Task: estimate the r²SCAN result for CaCuN (P42/mmc).
Answer: closest Cu–N contact distance 1.83 Å and closest Ca–N contact distance 2.49 Å

Task: estimate the r²SCAN+SOC result for electrons in YAlTeO6 (P-31c).
Answer: thermoelectric power at 600 K and a carrier density of 1e+18 cm⁻³ -541 μV K⁻¹, thermoelectric power at 600 K and a carrier density of 1e+19 cm⁻³ -346 μV K⁻¹, thermoelectric power at 600 K and a carrier density of 1e+20 cm⁻³ -182 μV K⁻¹ and thermoelectric power at 600 K and a carrier density of 1e+21 cm⁻³ -101 μV K⁻¹

Task: estimate the r²SCAN result for olivine-type calcium thiosilicate (at 300 kelvin).
Answer: lattice component of thermal conductivity (κ_l) 3.9 W/(m·K), lattice contribution to thermal conductivity in the isotopically pure limit 3.9 W/(m·K), lattice thermal conductivity at a crystallite size of 100 nm 2.7 W/(m·K), thermal diffusivity due to phonons 2.6 mm²/s, isochoric volumetric heat capacity 1.47 MJ/(m³ K) and anharmonic linewidth/frequency (heat-capacity-weighted, %) 1.4

Q: What does r²SCAN+U+rVV10 give for AgCoF₆ (P1̄) (at 300 kelvin)?
A: The single-grain lattice thermal conductivity κ_l (a axis, 100 nm grain) is 3.7 W/(m·K), the phonon thermal conductivity in the b direction inside one 100 nm grain is 2.4 W/(m·K) and the single-grain lattice thermal conductivity κ_l (c axis, 100 nm grain) is 4.6 W/(m·K).

Q: What does r²SCAN+SOC give for p-type conduction in α-gallium germanium telluride (remark: The undoped crystal's own electrons and holes change the coefficient by 10 μV/K or more up to 10¹⁸ per cm³ at 600 K and up to 10¹⁹ at 900 K, and the second set's often at heavier doping and lower temperature too. Those values, of which some even have their sign reversed, hang on the gap, and on giving electrons and holes the same relaxation time. r2SCAN usually makes a gap too narrow. HSE06 gives these bands a gap of 0.80 eV)?
A: The thermoelectric power at 600 K and a carrier density of 1e+18 cm⁻³ is 362 μV K⁻¹, the thermoelectric power at 600 K and a carrier density of 1e+19 cm⁻³ is 242 μV K⁻¹ and the thermoelectric power at 600 K and a carrier density of 1e+20 cm⁻³ is 95 μV K⁻¹.

Task: estimate the r²SCAN result for La₂SeSF₂ (P4mm) (at 600 kelvin).
Answer: lattice component of thermal conductivity (κ_l) 1.7 W/(m·K), lattice contribution to thermal conductivity in the isotopically pure limit 1.7 W/(m·K), lattice thermal conductivity at a crystallite size of 100 nm 1.5 W/(m·K), thermal diffusivity due to phonons 0.85 mm²/s, isochoric volumetric heat capacity 2.05 MJ/(m³ K) and anharmonic linewidth/frequency (heat-capacity-weighted, %) 5.7

Q: What does r²SCAN give for CdZn₄Se₅ (R3m) (at 300 kelvin)?
A: The percentage ratio of third-order to harmonic forces under classical thermal sampling is 22, the % of heat-carrying phonon scattering from 4ph processes is 18 and the percentage of lattice thermal conductivity from wave-like tunnelling is 2.

Q: What does r²SCAN give for PdInTeO₆ (P4₂nm) (remark: has imaginary modes; without LO-TO splitting)?
A: The top zone-centre optical mode is 739 cm-1.